According to PET-OMat-S (machine-learned potential), InGaBAl₃P₆ in No. 8 has a bulk modulus of 82 GPa.
At the DFT (PBEsol) level, the (100) surface of SnSi2Ge3 in I-4m2 (4.0 Å film, hydrogen-capped) shows a CBM depth below vacuum of 3.28 eV.
According to PBE0@PBE, ordered InGa₀.₅Al₀.₅O₃ in No. 146 has a calculated bandgap of 4.53 eV.
According to DFT (PBEsol), a neutral vacant Bi site (site 1 of 4) in ordered Bi₂PTe₂.₅Se₀.₅ in No. 156 (36 atoms per supercell) has an average outward displacement of the defect's nearest neighbors of -0.031 Å and a largest displacement of a host atom of 0.320 Å.
At the DFT-LDA level, FeNi(100) surface in No. 59 (t_film = 6.3 Å) shows a calculated bandgap of 0.00 eV.
At the PBE0 level, a neutral vacant Ti site in TiSiO₄ in No. 216 (24 atoms per supercell) shows a calculated energy separation between the highest filled and lowest empty states of 3.875 eV, a total spin moment per cell of 4 μB and a maximum local spin moment of 0.730 μB.
According to DFT (PBE), Pb replacing Sb in half-Heusler CoZrSb in No. 216 (substituted fraction x = 1/8) (remark: doubtful) has a total spin moment per cell of 0.362 μB and a maximum local spin moment of 0.032 μB.
At the PBE+D3(BJ) level, InAl2Ga3N6 in Cm (remark: doubtful: it includes the strain energy of another functional's geometry) shows an energy of mixing ΔE_mix (reference states: InGa₅N₆ and InAl₅N₆, both in space group Cm) of -1.666 meV atom⁻¹.
At the PET-OMAD-S (machine-learned potential) level, ZnHgBeTe₃ in No. 8 shows a V/N of 27.7 Å³ per atom.
At the MACE-MPA-0+D3(BJ) (machine-learned potential) level, ScLuO₂Br₂ in No. 99 shows a V/N of 18.4 Å³ per atom.
At the DFT-LDA level, Cd₂SnPb₂S₅(112̄0) surface in No. 160 (t_film = 4.0 Å) shows an ionisation energy of 5.29 eV.
According to DFT-LDA, CoFeTaSc(110) surface in No. 99 (t_film = 8.7 Å) has a workfunction of 4.34 eV.
At the DFT (PBEsol) level, the (10-10) surface of Ni6AuCu2Sn3 in P-3m1 (7.3 Å film) shows an E_surf of 1.44 J m-2.
According to HSE06@PBE, a thin film exposing the (110) face of HgS (around 10 Å in thickness) has a calculated lowest direct band-gap energy E_dir of 1.293 eV.
According to DFT-LDA, BiInIr(110) surface in No. 216 (t_film = 9.1 Å) has a calculated bandgap of 0.00 eV.
According to PBE+D3(BJ), an isolated sheet of SO₆I₂ in No. 15 (2-layer) has an ionisation energy of 7.28 eV.
According to PET-OMat-S (machine-learned potential), Hg3PbS4 in Pm-3m has a ΔH_f of -0.08 eV per atom.
At the DFT (PBEsol) level, a neutral vacant Sb site (site 2 of 2) in ordered InP₀.₂₅Sb₀.₇₅ in No. 25 (32 atoms per supercell) (remark: doubtful) shows a total spin moment per cell of 0.222 μB and a maximum local spin moment of 0.021 μB.
At the DFT (PBEsol) level, GaScMgO₄ in No. 160 shows a lattice parameter a of 3.299 Å, a c of 25.05 Å, a mass density of 4.283 g/cm^3, a ⟨d_NN⟩ of 1.971 Å and a Ga–neighbour distance averaged over the 5 closest atoms of 1.923 Å.
At the DFT-LDA level, PdSe₂(010) surface in No. 205 (t_film = 12.5 Å) (remark: doubtful: it includes the strain energy of another functional's geometry) shows an E_surf of 0.62 J m-2.
At the DFT (PBE) level, Ni replacing Fe in Fe₂TeSO₈F₂ in No. 5 (substituted fraction x = 1/4) shows a total spin moment per cell of 4 μB and a maximum local spin moment of 4.105 μB.
At the hybrid DFT (HSE06) level, Al₂NP(112̄0) surface in No. 156 (t_film = 3.5 Å) shows a calculated bandgap of 3.57 eV.
At the MACE-MPA-0 (machine-learned potential) level, PbSnGe₂Se₄ in No. 123 (remark: doubtful: the cell and its end members may not have kept one structure) shows an energy of mixing ΔE_mix (reference states: SnPb₃Se₄ and SnGe₃Se₄, both in space group Pm3̄m) of 40.34 meV atom⁻¹.
At the DFT (r2SCAN) level, a neutral vacant Ti site in Ni₅Ti in No. 216 (24-atom supercell, Ni-rich conditions) shows a defect formation energy of 3.93 eV.
According to GLLB-SC, Zn2Cd2S3Se in Cm has an effective mass of electrons of 0.17 m_0.
According to DFT (PBE), GaCr₃ in No. 223 has a N(E) within ~0.4 eV of E_F of 0.662 states/eV per atom.
According to DFT (PBE), the (11-20) surface of Ag2In in R-3m (6.3 Å film) has a ⟨d_NN⟩ of 2.879 Å, a distance between the top and bottom atomic planes of the slab of 5.434 Å and a minimum atomic pair distance r_min of 2.836 Å.
According to DFT-LDA, Al₃Ga₅N₃Sb₃As₂ in No. 156 (remark: doubtful: the cell and its end members may not have kept one structure) has an energy of mixing ΔE_mix (reference states: Ga₅Al₃N₃As₅ and Ga₅Al₃N₃Sb₅, both in space group P3m1) of 7.201 meV atom⁻¹.
At the DFT (r2SCAN) level, the (001) surface of diamond-cubic Ge in Fd-3m (4.3 Å film, hydrogen-capped) shows a CBM depth below vacuum of 2.99 eV.
According to MACE-MPA-0+D3(BJ) (machine-learned potential), TaLi₂SbO₆(112̄0) surface in No. 148 (t_film = 10.3 Å) has an E_surf of 1.50 J m-2.
At the PET-OMat-S (machine-learned potential) level, FeNiSi2 in P21 shows a ΔH_f of -0.53 eV per atom.
According to DFT (r2SCAN), Cd replacing Mn (site 1 of 2) in hausmannite (Mn₃O₄) (substituted fraction x = 1/12) (remark: not the ground state) has a total spin moment per cell of 47 μB and a maximum local spin moment of 4.435 μB.